Simulation summary

formula; symmetry; case; method; remark; result
HfSSe; -; atomically thin sheet, bilayer, one layer rotated by 180°, Se directly above Hf; GGA-PBEsol; doubtful; ionization potential 5.94 eV
A15 Mo3Ge; -; -; r2SCAN meta-GGA; -; density of states within about 0.4 eV of the Fermi level 0.479 states/eV per atom
ScAgS2; I-42d, no. 122; -; GGA-PBEsol; -; hole mass (harmonic mean over directions) 1.111 m_e
CsRbCu2SSe; Amm2; 1 + 1 superlattice; PET-MAD-S 1.6 (machine-learned potential); -; formation energy -0.87 eV/atom
Sc4As2BiSb; R-3m, no. 166; superlattice period 1 + 1; vdW-DF3-opt2; -; density of states within about 0.4 eV of the Fermi level 0.252 states/eV per atom
HfZr3Ti3In; P3m1; 2 + 2 superlattice; r2SCAN meta-GGA; -; volume 20.7 Å³/atom
MnTi2; I4/mmm, no. 139; -; r2SCAN meta-GGA; -; volume 14.5 Å³/atom
BaLiAgGa; P21/m; 2 + 2 superlattice; SevenNet-l3i5 (machine-learned potential); -; bulk modulus 35 GPa